Simulation summary

Within r2SCAN+rVV10, a slab model of the monoclinic ZrO<sub>2</sub> (001) surface (P21/c, free-standing, 6 cation layers) (1 O adsorbed as peroxide per 27 Å² cell on each surface) (remark: not checked against measurements) is found to have a mean bond length of O bound to 2 cations (at the surface) of 2.03 Å, a mean Bader charge of O bound to 2 cations (at the surface) of -1.25 e, a mean bond length of O bound to 3 cations (at the surface) of 2.07 Å, a mean Bader charge of O bound to 3 cations (at the surface) of -1.28 e, a mean bond length of O bound to 4 cations (at the surface) of 2.25 Å and a mean Bader charge of O bound to 4 cations (at the surface) of -1.36 e.